formula, space group, system, functional, remark, result
Hf–O bond cleavage in Hf(OH)₃-OHf(OH)₃ (a cluster model of HfO₂) by HF together with H₃O⁺ in aqueous solution, -, "3 extra explicit H2O, [preassociated etchant] = 1 M, via initial coordination of the entering group to the metal", LC-ωPBE-D3(BJ)/SMD//B3LYP-D4, "this method missed its lab check; the change with temperature is unreliable; the metal has fewer neighbors than in many solids, so may react far more easily than its film; the metal may hold too few waters; ωB97M-V's barriers on metals are below measured ones; forms with a further bridge, which can be much lower, were left out", log10(k_Eyring/s⁻¹) per bond at 80 °C with 1 mol/L pre-associated etchant 4.6
amorphous In-Ga-Zn-O (In:Ga:Zn = 2:3:1), -, "Ga atom (neighbours O at 1.82, 1.89 and 1.91 Å; H at 1.57 Å; nearest metal In at 2.96 Å; 1.57 Å from the defect) at an O vacancy holding one H (charge -1; as H on metal; the missing O was bonded to 2 In, 1 Ga and 1 Zn; nearest metals In at 2.1 Å, Zn at 2.1 Å, Ga at 2.3 Å, In at 2.9 Å and Ga at 3.4 Å)", HSE06 on r2SCAN geometries, "such values missed their lab check; a learned potential made the glass; it may ionize in a larger cell; metals trap two of the electrons, and in HSE06 such forms are almost never as stable as charge +1", ⁷¹Ga C_Q 24.1 MHz; asymmetry η_Q of the quadrupole coupling tensor 0.62
bare TiN(100) surface, -, "C atom (in C4H12NSi; bonded to 3 H and C; one of 2 alike) of the adsorbed product of the step SiH2(NEt2)2 → SiH2(NEt2)* + NEt2*, surface coverage 0.86 nm⁻²", r2SCAN ΔSCF on r2SCAN+rVV10 geometries, not checked against measurements; the program warned about the relaxation's electronic state; the product may have lower forms; the hole is probably overscreened in this small cell, "core-level C 1s binding-energy shift (relative to C bonded to 3 H and C in gaseous SiH2(NEt2)2, after adding the adsorbate-free surface's work function) -1.23 eV; final-state (screening) part of the C 1s shift (relative to C bonded to 3 H and C in gaseous SiH2(NEt2)2, after adding the adsorbate-free surface's work function) -1.81 eV"
vapor-phase SiHCl insertion into a bond of MoCl₄ producing Mo(SiHCl₂)Cl₃, -, -, collision theory for hard spheres 5 Å across, "not checked against measurements; no saddle was found, and the real rate may be far lower; may be far slower at low pressure", "log10 k_∞ at 100 °C (upper limit, k_∞ in cm³ molecule⁻¹ s⁻¹) -9.5; log10 k_∞ at 200 °C (upper limit, k_∞ in cm³ molecule⁻¹ s⁻¹) -9.5; log10 k_∞ at 300 °C (upper limit, k_∞ in cm³ molecule⁻¹ s⁻¹) -9.4; log10 k_∞ at 400 °C (upper limit, k_∞ in cm³ molecule⁻¹ s⁻¹) -9.4"
clean beta-phase Si₃N₄(0001) substrate after BF₃ adsorption, -, "undissociated, 0.67 molecules/nm²", r2SCAN+rVV10, "not checked against measurements; the surface is metastable, as it has a lower form; at best metastable, as a reacted form is lower in r2SCAN+rVV10", adsorbate binding energy E_b (more negative = stronger binding) -0.42 eV
cubic SeZn, -, "complex of a Li-on-Zn substitution and a vacancy on the Se sublattice, charge -1, C3v symmetry, local vibrational mode: the only one, 2-fold degenerate", PBEsol at r2SCAN's lattice, the structure may be metastable in r2SCAN, vibrational wavenumber in the harmonic approximation using a cell with 64 sites and a single k point 370 cm^-1
α-GaN, -, "complex of an Al-on-Ga substitution and a Be-on-Ga substitution, charge 0, spin 1/2, about Cs symmetry, nucleus: Ga with 4 N at 1.93 to 1.95 Å, 1.94 Å from the atom with the most spin, mean of 2 alike", HSE06 hybrid DFT, the isotropic part lacks core polarization, ⁶⁹Ga A-tensor eigenvalue of least magnitude -94.0 MHz; intermediate-magnitude principal value of the ⁶⁹Ga hyperfine tensor -95.0 MHz; ⁶⁹Ga A-tensor eigenvalue of largest magnitude -96.0 MHz
elementary step MoOCl₃* + * → MoOCl₂* + Cl* on Mo₅Si₃(110) with Si termination, -, -, r2SCAN+rVV10//rev-vdW-DF2, "the same calculation in rev-vdW-DF2 missed its lab check; a bond is so stretched that an adsorbate may be little more than its pieces; the barrier may be too low, as DFT didn't follow the whole path", "E_TS − E_IS, with the adsorbed reactant as initial state 0.19 eV"
the reaction AlH3(N(CH3)3)* → AlH2(N(CH3)3)* + H* on Ru(0001) precovered with 9.8 O per nm², -, 1.02 nm² cell, RPBE//rev-vdW-DF2, "the layer rearranges into a higher form than its reference, and a lower one may exist", "ΔΔE_TS (covered − clean, each vs. gas phase) 1.15 eV"
SiTi, Pnma, "decohesion between adjacent (110) planes, FeB prototype, axes ordered b < c < a", r2SCAN meta-GGA, this method missed its lab check; leaves out plastic flow and lattice trapping, "mode I critical stress intensity factor from the Griffith criterion, minimized over crack-front directions 1.02 MPa m^0.5; maximum Griffith mode-I fracture toughness over crack-front directions 1.05 MPa m^0.5"
amorphous In-Zn oxide (In:Zn = 1:2), -, "O atom (bonded to 2 In and 2 Zn; 3.28 Å from the defect) at an O vacancy holding one H (charge -1; as H on metal; the missing O was bonded to 2 In and 2 Zn; nearest metals In at 1.9 Å, Zn at 2.1 Å, Zn at 2.1 Å, In at 2.2 Å and Zn at 3.5 Å)", HSE06 on r2SCAN geometries, "such values missed their lab check; a learned potential made the glass; it may ionize in a larger cell; metals trap two of the electrons, and in HSE06 such forms are almost never as stable as charge +1; the sign means little, as η is near 1", ¹⁷O QCC (C_Q) 2.42 MHz
non-crystalline Al₂O₃ layer over a non-crystalline InGaZn₄O₇ underlayer, -, "O atom (bonded to 1 Al at 1.88 Å, 1 Ga at 1.90 Å and 2 Zn at 2.01 to 2.06 Å; 0.2 Å into the amorphous Al2O3 from the interface) in a stack", PBEsol ΔSCF on HSE06 geometries, atoms' shifts narrowly missed their lab check; one small model of the interface, "O 1s core-electron binding energy shift (ΔCEBE), with the a-Al₂O₃ interior average set to zero 0.39 eV; initial-state ΔBE(O 1s) vs. mean line in the a-Al₂O₃ interior 1.17 eV; core-hole screening contribution to the O 1s shift with respect to the average line in the interior of the amorphous Al₂O₃ -0.78 eV"